Computed values

| Compound | Space group | System | Functional | Remark | Result |
|---|---|---|---|---|---|
| rhombohedral LaAlO3 | R-3c | N on O's site, with the pure elements as reservoirs | HSE06 | not checked against measurements | ΔH$_{f}$ (E$_{F}$ = E$_{VBM}$ + E$_{g}$/2) 4.87 eV; stable charge state q at midgap E$_{F}$ -1 e; energy of formation for net charge +3 with the electron chemical potential at the VBM 1.52 eV; energy of formation for net charge 0 with the electron chemical potential at the VBM 5.66 eV; energy of formation for net charge -1 with the electron chemical potential at the VBM 7.60 eV |
| one zinc atom adsorbed on the bare (0001) face of β-phase Si$_{3}$N$_{4}$ | - | - | rev-vdW-DF2 | the same calculation in r2SCAN+rVV10 missed its lab check on barriers; the adatom is metastable, as it's lower once it enters or rearranges the surface; it may sink or react before it hops; it lies within the top layers, so is no ordinary adatom; the surface is metastable, as it has a lower form | activation energy for adatom hopping along the easiest direction 1.212 eV |
| α-Al$_{2}$O$_{3}$(0001) hydroxylated to 15.3 bridging OH/nm² | - | reaction O-H* + Si(NMe2)4 → O-Si(NMe2)3* + HNMe2 (first ligand exchange), 1.37 nm² surface cell | HSE06-D3(BJ)//r2SCAN+rVV10 | not checked against measurements | energy of adsorption of the unreacted species (exothermic taken as negative) -0.95 eV; E(separated products) − E(separated reactants) -0.62 eV; reaction energy at the best site found, after byproduct desorption and relative to the separated reactants -0.69 eV; E(adsorbed products before desorption) − E(separated reactants) -1.11 eV; desorption energy of the gas-phase product 0.49 eV |
| the aqueous oxidation of the Si-H bond of SiH2(SiH3)-H (a cluster model of silicon) by H2O2 with HF | - | 3 further explicit waters, etchant at 1 mol/L, its parts already together, multistep oxidation | ωB97M-V/SMD//B3LYP-D4 | this method missed its lab check; the change with temperature is unreliable | Gibbs free energy barrier at 80 °C (largest rise from the reactants or any preceding minimum) 148.3 kJ/mol; common logarithm of the transition-state theory (TST) rate per bond per second with 1 molar pre-associated etchant at 80 °C -9.1 |
| otherwise H-covered diamond(110) | - | reaction PH2* → PH* + H* (decomposition of an adsorbed fragment; the group's H moves to a surface C atom that is bonded to its site) at two bonded surface atoms (C-PH2 and bare C), 1.07 nm² cell | r2SCAN+rVV10 | not checked against measurements | energy change of the reaction -0.65 eV |
| hafnon (HfSiO$_{4}$) | - | Cu-for-Hf substitution, charge 0, spin 3/2, about Cs symmetry, nucleus: Cu with 6 O at 1.98 to 2.18 Å, part of the defect and with the most spin | HSE06 | transition-metal guests' couplings missed their lab check; a lower, rearranged state exists; the ground state is unsure; much of the isotropic part may be the PAW potential's error; the orbital term is left out, and may be large | ⁶³Cu principal hyperfine coupling constant (smallest in magnitude) -145 MHz; principal copper-63 hyperfine component of intermediate magnitude -188 MHz; principal copper-63 hyperfine component of greatest magnitude -209 MHz; ⁶³Cu Fermi contact term due to core polarisation -112 MHz |
| α-cristobalite SiO2(101) with 4.9 Cl per nm² | - | C atom (in CH3; bonded to 3 H, and to Si of the surface) of reacted GaMe3 (split into C2H6ClGa (with Cl from the slab, with no bond to the surface) and CH3 (on Si)), coverage 0.61 per nm² | PBEsol ΔSCF on r2SCAN+rVV10 geometries | not checked against measurements; other products may be lower | ΔE$_{B}$(C 1s) relative to gas-phase TMGa (C bound to 3 H and Ga) -0.05 eV |
| single W adatom on Cu(100) with Ti in a quarter of its top layer | - | - | PBEsol | the adatom is metastable, as it's lower once it enters or rearranges the surface; the added element's arrangement is assumed | energy change on exchange with a surface atom -1.050 eV |
| gas-phase ion-pair formation e⁻ + Te(NHMe)(NEtMe) → Te(NEtMe)⁻ + NHMe⁺ (rearranged) + e⁻ | - | - | CCSD(T)//ωB97X-D3(BJ) | not checked against measurements | thermochemical threshold at 0 K 6.30 eV |
| wurtzite GaN | - | P-for-N substitution, electrically neutral | PBEsol (partly with r2SCAN force constants) + T-matrix | not checked against measurements | frequency of the lowest phonon-scattering resonance, sharp or broad, determined from scattering phase shifts 4.0 THz |
| reaction NiCp2* → Ni(Cp)* + (Cp)* on Ni/Si-terminated NiSi(111) precovered with 2.6 H per nm² | - | 1.54 nm² surface supercell | rev-vdW-DF2 | this method missed its lab check on clean surfaces' barriers; DFT didn't follow the whole path | energy barrier for the surface reaction from the adsorbed initial state 1.55 eV |
| amorphous HfO$_{2}$ surface with an OH density of 6.7 nm⁻² | - | reaction O-AlMe2* + H2O → O-AlMe(OH)* + CH4 (co-reactant's ligand exchange; following O-H* + AlMe3 → O-AlMe2* + CH4; the grafted Al is bonded to one O and one OH of the surface), surface cell area 1.19 nm² | r2SCAN+rVV10 | one patch of a glass that a learned potential made; other bonds change too | zero-point vibrational energy (ZPVE) correction to the reaction energy between separated reactants and separated products 0.03 eV |